hybrid DFT (HSE06) gives Zr on the Al site paired with an interstitial H atom in α-Al2O3 in R-3c, no. 167 (charge -2, spin 1, about C3 symmetry, nucleus: O with 4 Al at 1.84 to 2.00 Å, 3.21 Å from the atom with the most spin, mean of 3 alike) a spin-up minus spin-down p occupation in the atom's PAW sphere of 0.005 electrons.